First-principles data

With HSE06, we obtain for C at the O position in wurtzite ZnO (charge +1, spin 3/2, about C3v symmetry, nucleus: Zn with 4 O at 1.97 Å, 3.24 Å from the atom with the most spin) (remark: this charge is never the stable one; the isotropic part lacks core polarization) a ⁶⁷Zn isotropic hyperfine interaction A_iso of -2.05 MHz and a ⁶⁷Zn anisotropic hyperfine constant b (A∥ = a + 2b) of 0.11 MHz.

Calculations on Cr at the Ga position in InGaZnO4 (P2/m) (Ga and Zn ordered in rows, charge +1, spin 1, about Cs symmetry, nucleus: Zn with 4 O at 1.96 to 2.01 Å, 3.23 Å from the atom with the most spin, mean of 2 alike) with HSE06 (remark: the isotropic part lacks core polarization) yield a ⁶⁷Zn isotropic hyperfine interaction A_iso of 2.80 MHz and a ⁶⁷Zn anisotropic hyperfine constant b (A∥ = a + 2b) of 0.21 MHz.